First-principles data

gaseous SiH2=NH, name: silanimine
functional: ωB97X-D3(BJ)
Hirshfeld charge of the SiH2 group: 0.34 e
Hirshfeld charge of the NH group: -0.34 e